Computed values

According to r2SCAN+U, CaMoO6Sb [C2/c, monoclinic] (at a temperature of 600 K) has a median phonon MFP for thermal transport of 7.7 nm, a median speed of heat-carrying phonons of 2.8 km s⁻¹ and a median phonon lifetime (heat-carrying modes) of 2.5 ps.

At the r2SCAN meta-GGA level, CdMgO2 [R3m, rhombohedral] shows a refractive index for light polarized perpendicular to the c axis of 1.999 and a refractive index for light polarized along the c axis of 1.994.

According to r2SCAN meta-GGA, CrS6Y3 [Pnnm, orthorhombic] has a root-mean-square displacement of Y along one axis at 0 K of 0.039 Å, a root-mean-square displacement of Cr along one axis at 0 K of 0.042 Å and a root-mean-square displacement of S along one axis at 0 K of 0.049 Å.

According to r2SCAN meta-GGA, SV [P63/mmc, hexagonal] (at a temperature of 600 K) has a phonon frequency below which 50% of the heat is carried of 87 cm⁻¹ and a phonon frequency below which 90% of the heat is carried of 188 cm⁻¹.

At the r2SCAN+SOC level, La2N6SrTa2 [I4/mmm, tetragonal] (remark: The undoped crystal's own electrons and holes change the coefficient by 10 μV/K or more up to 10¹⁹ per cm³ at 600 K and up to 10²⁰ at 900 K, and the second set's often at heavier doping and lower temperature too. Those values, of which some even have their sign reversed, hang on the gap, and on giving electrons and holes the same relaxation time. r2SCAN usually makes a gap too narrow. HSE06 gives these bands a gap of 0.85 eV) shows an intrinsic a-axis thermopower at room temperature of -330 uV/K, an intrinsic a-axis thermopower at 600 K of -165 uV/K, an intrinsic a-axis thermopower at 900 K of -118 uV/K, a Seebeck coefficient along c at zero doping and T = 300 K of -790 uV/K, a Seebeck coefficient along c at zero doping and T = 600 K of -587 uV/K and a Seebeck coefficient along c at zero doping and T = 900 K of -468 uV/K.

According to r2SCAN+U and HSE06, TlMnF4·H2O [C2/c] has a static k value of 10.7.

According to r2SCAN+U, B2CoO6Si [R-3, rhombohedral] (at a temperature of 300 K) has a lattice thermal conductivity along the a axis of 23 W/(m·K), a b-direction phonon thermal conductivity kph of 23 W/(m·K) and a LTC along the c-axis of 16 W/(m·K).

According to r2SCAN+U+rVV10, Cl6K4Mn [Im-3m, cubic] (remark: has imaginary modes) has a most negative phonon frequency of -36 cm⁻¹, a max. phonon frequency of 237 cm⁻¹ and a highest Γ-point LO phonon wavenumber of 237 cm⁻¹.